Task: estimate the DFT (r2SCAN) result for Y5BS4 (I4/m).
Answer: average volume per atom 21.0 Å³ per atom

Q: What does AMSET without the carriers' screening of phonons (r2SCAN's bands fitted to HSE06's, with spin-orbit coupling) give for Bi2Se2S (R-3m)?
A: The thermoelectric power from AMSET for 10¹⁹ electrons/cm³ at 900 K is -174 μV K⁻¹, the Fröhlich scattering rate for electrons in the pristine material at 900 K is 156.8 per ps, the ratio of POP to total scattering rate for electrons in the pristine crystal at T = 900 K is 93 % and the n-type electrical conductivity from AMSET at a carrier density of 10¹⁹ cm⁻³ and T = 900 K is 89 S/cm.

Task: estimate the r2SCANh result for NaGaGe2O6 pyroxene.
Answer: ε(0) 8.8

Q: What does r2SCAN+rVV10 give for the (110) surface of ordered SnSe0.5S0.5 (P21/m)?
A: The surface energy σ is 0.39 J/m2.

Task: estimate the linear response in r2SCAN result for Tb5SbTe5 (C2/m).
Answer: total EPC strength 0.26

Q: What does DFT (r2SCAN) give for Ti2CAs (P63/mmc)?
A: The minimum over directions of the r2SCAN phonon-limited resistivity ρ at 300 K is 30.49 μΩ-cm, the maximum-to-minimum directional resistivity ratio from the r²SCAN functional is 1.56, the electrical resistivity due to phonon scattering at 77 K, calculated with Ziman's formula and the r2SCAN functional is 3.46 μΩ-cm, the r2SCAN phonon-limited TCR at 300 K is 0.424 % per K, the Drude momentum relaxation time at T = 300 K calculated with r²SCAN is 7.2 fs and the r2SCAN plasma frequency is 4.13 eV.

Task: estimate the DFT (r2SCAN) result for ZrIn (P4/mmm).
Answer: 300 K resistivity of 8-nm-wide square nanowires calculated with the r²SCAN functional 19.1 μΩ-cm

Task: estimate the r2SCAN, Reuss's bound at 300 K result for CuHg2AlS4 (I-4).
Answer: r2SCAN Reuss-averaged bulk modulus at 300 K 68.5 GPa

Q: What does r2SCAN+U give for CaLaCr2O6 (Pmn21)?
A: The average volume per atom is 11.2 Å³ per atom.

Q: What does the Boltzmann equation for a metal (r2SCAN, scaled by Ziman's formula, with PBEsol's spin-orbit correction) give for HfTi4N4 (I4/m)?
A: The Ziman resistivity ρ_e-ph at T = 77 K (r²SCAN plus SOC correction, if any) is 3.34 μΩ-cm.

Task: estimate the an optimally tuned hybrid (PBE-based) result for sodium orthophosphate (Pmn21).
Answer: offset of the lowest direct gap above the band gap, calculated with the optimally tuned hybrid 0.02 eV, optimally tuned short-range exact-exchange fraction 43.7 % and spread Ω of the Wannier function used in the optimal tuning 3.04 Å²

Q: What does DFT-PBEsol give for Fe4CoGe (P4/mmm)?
A: The average volume per atom is 11.2 Å³ per atom.

Q: What does DFT (r2SCAN) give for zirconium sulfocarbide MAX phase?
A: The r2SCAN plasma frequency is 3.27 eV, the 300 K resistivity of 8-nm-wide square nanowires calculated with the r²SCAN functional is 37.1 μΩ-cm, the electrical resistivity due to phonon scattering at 77 K, calculated with Ziman's formula and the r2SCAN functional is 1.31 μΩ-cm, the Drude momentum relaxation time at T = 300 K calculated with r²SCAN is 28.6 fs, the r2SCAN phonon-limited TCR at 300 K is 0.435 % per K and the ρ_max/ρ_min over crystal directions is 2.08.

Q: What does DFT-PBEsol give for Sc2In3 (P4/m)?
A: The compression modulus is 71 GPa.

Task: estimate the isotropic Eliashberg theory in r2SCAN result for BaPd2Ga (Pmmn).
Answer: superconducting critical temperature T_c (isotropic Migdal–Eliashberg, r2SCAN) 0.0 K

Q: What does the Bethe-Salpeter equation for an X-ray absorption spectrum (on r2SCAN's bands) give for 2H-silver cobaltite?
A: The O K-edge XANES first-peak cross section (BSE) is 3.68 Mb.

Task: estimate the r2SCAN+U+rVV10 result for zinc fluorotitanate (R-3).
Answer: magnetic moment 0.00 Bohr magnetons per atom

Task: estimate the DFT (r2SCAN) result for Ca2GaSi3 (Imm2).
Answer: spread of the SC gap Δ(k) over the FS (r2SCAN, incl. any SOC correction) 57 %, defect-free London length λ_L calculated with r2SCAN, including the spin-orbit correction if any 57 nm, r2SCAN superconducting coherence length in the clean limit, including any spin-orbit correction 317 nm, λ × mean-squared phonon energy from r2SCAN (SOC correction included, if any) 280 meV² and r2SCAN logarithmically averaged phonon energy ħω_log, with the spin-orbit coupling correction if any 15.0 meV

Task: estimate the DFT (r2SCAN) result for Pd3Cu13 (P4/mmm).
Answer: shear modulus of elasticity 55 GPa and elastic modulus 148 GPa

Q: What does DFT-PBEsol give for NiAs-type scandium monotelluride?
A: The magnetic moment is 0.00 Bohr magnetons per atom.

Task: estimate the r2SCAN+rVV10 result for HgHS (P21/c).
Answer: crystal density 6.61 g/cc, decomposition energy ΔE_d (compound minus competing phases) 283 meV/atom and cohesive energy per atom 1.94 eV atom⁻¹

Q: What does Eliashberg theory (on r2SCAN's linear response, with PBEsol's spin-orbit correction) give for Sn3Sb4 (R-3m) (spin-orbit: if heavy)?
A: The superconducting transition temperature from isotropic Eliashberg theory is 1.5 K, the anisotropic Eliashberg T_c (r2SCAN, with any spin-orbit correction) is 1.4 K, the total EPC strength is 0.61, the r2SCAN logarithmically averaged phonon energy ħω_log, with the spin-orbit coupling correction if any is 8.3 meV, the r2SCAN electronic specific heat coefficient γ, including any spin-orbit correction is 7.94 mJ/(mol K²) and the defect-free London length λ_L calculated with r2SCAN, including the spin-orbit correction if any is 65 nm.

Task: estimate the r2SCAN+U+rVV10 result for Cu3MgV4O14 (P1).
Answer: crystal density 3.70 g/cc and decomposition energy ΔE_d (compound minus competing phases) 18 meV/atom

Task: estimate the DFT (r2SCAN) result for SnSb4O12 (Pbcn).
Answer: average volume per atom 16.0 Å³ per atom